Computed values

| Formula | Symmetry | Functional | Share of the lattice thermal conductivity that is tunnelling between modes in r2SCAN with dispersion forces at 300 K [%] | Mean width of the phonons, as a share of their frequency, in r2SCAN with dispersion forces at 300 K [%] |
|---|---|---|---|---|
| Ge2Te3 | P-31m, trigonal | Boltzmann equation in r²SCAN+rVV10 | 6.13 | 2.6 |